α-quartz SiO2(0001) with 9.7 geminal silanols per nm², after 6.3 exchanges per nm² of OH for F, one impact of a neutral 25 eV Ar atom, incident along the normal, aimed at a point 0.1 Å from the highest Si atom, on a line that passes 1.10 Å from F 0.1 Å above the top and 1.50 Å from O 0.4 Å below the top, slab at 0 K by r2SCAN molecular dynamics (remark: not checked against measurements; one trajectory, not a mean) => number of broken bonds remaining in the slab 0.00
rearranged form of amorphous Si3N4 with F and NH, one impact of a neutral 25 eV He atom, incident along the normal, on a line that passes 1.77 Å from H 0.7 Å above the top and 1.30 Å from N at the top, slab at 0 K by r2SCAN molecular dynamics (remark: not checked against measurements; one trajectory, not a mean; a learned potential made the glass) => number of broken bonds remaining in the slab 0.00